First-principles data

GeTe (P3m1) by r2SCAN+rVV10 -> mean Bader basin volume (Ge) 25.5 Å³, mean Bader basin volume (Te) 36.3 Å³